Calculations on the Σ5 (210)[001] symmetric tilt grain boundary in diamond-cubic Si with PBEsol (remark: not checked against measurements) yield a GB energy of 0.338 J/m^2.
Calculations on a Ga atom (neighbours O at 1.88, 1.88 and 1.88 Å; H at 1.67 Å; nearest metal In at 3.07 Å; 1.67 Å from the defect) at an O vacancy holding one H (charge +1; as H on metal; the missing O was bonded to 1 In, 2 Ga and 1 Zn; nearest metals Ga at 2.0 Å, Ga at 2.0 Å, Zn at 2.1 Å, In at 2.4 Å and Zn at 3.7 Å) in low-density non-crystalline InGaZnO<sub>4</sub> (mass density 5.24 g/cm³) with r2SCAN (remark: such values missed their lab check; a learned potential made the glass; the structure isn't a minimum in HSE06) yield a gallium-71 quadrupolar coupling C_Q of -11.2 MHz and a quadrupolar asymmetry of 0.75.
Calculations on gaseous InCl2(iPr-amd) (iPr-amd: N,N'-diisopropylacetamidinato) with PBE0-D3(BJ) yield a d(In-Cl), centre to ligand of 2.330 Å, a d(In-N), centre to ligand of 2.162 Å, a q(In) of the central atom, IAO of 1.00 e and a QTAIM charge on the central In of 1.68 e.
Calculations on the gas-phase dissociative electron attachment e⁻ + B(CF3) → B + CF3⁻ with ωB97M-V//ωB97X-D3(BJ) (remark: not checked against measurements) yield a thermochemical threshold E<sub>th</sub>(0 K) of 1.62 eV.
With ωB97M-V/SMD//B3LYP-D4, we obtain for F⁻ attack on Si(CH<sub>2</sub>SiH<sub>3</sub>)F<sub>2</sub>-CH<sub>2</sub>SiH<sub>3</sub> (a cluster representing SiC or SiCO) with Si–C cleavage in water (3 further explicit waters, etchant at 1 mol/L, associative path) (remark: this method missed its lab check; B3LYP-D4 and ωB97M-V disagree, so the saddle may be misplaced) a gas-phase electronic contribution to the activation free energy at 25 °C of 10.3 kJ/mol, a continuum solvation contribution to ΔG‡ at 25 °C of 77.2 kJ/mol, a ΔZPVE term in ΔG‡ (25 °C) of 5.0 kJ/mol, a thermal enthalpy correction to ΔG‡ (excluding ZPE) at 25 °C of -6.5 kJ/mol and a -TΔS term in the Gibbs free energy barrier at 25 °C of 72.8 kJ/mol.
Calculations on the Mo-terminated A15 Mo3Al(001) / 8.2 O atoms per nm² / AlMo2-terminated A15 Mo3Al(001) junction (listed from the bottom up, close-packed rows parallel) with RPBE (remark: the same calculation in r2SCAN missed its lab check; an idealized interface; a lower structure may exist) yield a work of separation at the weakest cut of 2.04 J/m^2.
With r²SCAN on r²SCAN+rVV10 geometries, we obtain for an O atom (bonded to H and C; donating an H bond to O) of intact adsorbed HCOOH on Mo(110), with half a layer of O in threefold hollows (2×1) (coverage 0.89 per nm²) (remark: at best metastable, as a reacted form is lower) an initial-state Bader charge of O (no core hole) of -1.20 e, a Bader charge of O with the core hole (hole charge included) of -0.73 e and an adsorbate Bader electron gain in the core-hole state (overstates charge transfer) of 0.70.
Calculations on cubic Sr<sub>4</sub>Bi<sub>3</sub> (I-43d, no. 220) (r2SCAN structure) with PBEsol (remark: without dispersion, so weakly bound layers or chains may lie too far apart) yield an average Fermi velocity of 2.38 ×10⁵ m/s.
Calculations on a Ga atom (bonded to 4 O; 2.85 Å from the defect) at an O vacancy holding two H (charge 0; as two H on metals; the missing O was bonded to 4 Ga; nearest metals Ga at 1.8 Å, Ga at 2.1 Å, Ga at 2.2 Å, Ga at 2.3 Å and Ga at 3.2 Å) in amorphous Ga<sub>2</sub>O<sub>3</sub> (a-Ga<sub>2</sub>O<sub>3</sub>) with r2SCAN (remark: such values missed their lab check; a learned potential made the glass) yield a gallium-71 quadrupolar coupling C_Q of -20.6 MHz and a quadrupolar asymmetry of 0.28.
Calculations on a C atom (bonded to 3 H and N; one of 2 alike) of intact adsorbed HNMe2 on bare Rh(111) surface (coverage 1.01 per nm²) with RPBE ΔSCF on r²SCAN+rVV10 geometries (remark: not checked against measurements) yield a core-level C 1s binding-energy shift (relative to C bonded to 3 H and N in gaseous HNMe2, after adding the adsorbate-free surface's work function) of -0.84 eV.
With r2SCAN, we obtain for an O atom (bonded to 4 Zn; 3.95 Å from the defect) at interstitial H (charge +1; as a hydroxyl; nearest metals Zn at 2.4 Å, Zn at 2.5 Å, Zn at 2.6 Å, In at 2.7 Å and Zn at 2.8 Å) in amorphous indium-zinc oxide (1:3 In:Zn) (remark: not checked against measurements; a learned potential made the glass; includes a lasting rearrangement of the glass; without the cell's charged background, about 0.2 eV higher per unit of positive charge; with the core hole its sign may differ) a ΔE<sub>B</sub>(O 1s, initial state) with respect to the pristine-film O average of 0.08 eV and an initial-state contribution to the O 1s binding energy shift, referenced to the same atom with no defect present of 0.11 eV.
With rev-vdW-DF2//r²SCAN+rVV10, we obtain for the reaction Zn* + F* + CH3OH(g) → Zn(OCH3)* + HF(g) at a top Zn atom (originally bonded to 5 F) on ZnF2(110) (1.65 nm² cell) (remark: not checked against measurements) a reaction energy of the ligand's uptake of -0.06 eV.
With r2SCAN, we obtain for cation-deficient wurtzite GaN with 4.17% of cation sites vacant to compensate O on 12.5% of anion sites (stress-free, Ga46N42O6 cell) (remark: not checked against measurements) an electromechanical coupling factor kt² of 1.7 %.
Calculations on the gas-phase reaction cyclo[CH(CH2CH3)CH2CH2CH2CH2] → cyclo[C(CH2CH3)CH2CH2CH2CH] + H2 with optB88-vdW//PBE0-D3(BJ) (remark: not checked against measurements) yield a ΔH<sub>rxn</sub> at 298 K of 89.1 kJ/mol.
With ωB97X-D3(BJ), we obtain for the reactant complex of the gas-phase oxidative addition Ir(acac) + CH3OH → IrH(CH3O)(acac) (singlet; acac: acetylacetonate) a ΔS with respect to the free reactants at 298 K and 1 bar of -156.3 J/(mol K) and a Hirshfeld charge of the first reactant fragment of -0.21 e.
Calculations on an interstitial In solute atom in amorphous Si:H with c_H = 10 at.% (charge +1, mean over cells) with HSE06 on r²SCAN geometries (remark: not checked against measurements; a learned potential made the glass; an electronic state is unsure; a lower path may be missing; a saddle is unconfirmed; may be too low, as a lower state was found) yield a migration energy barrier to a distance of 10 Å, referenced to the lowest site of 2.70 eV.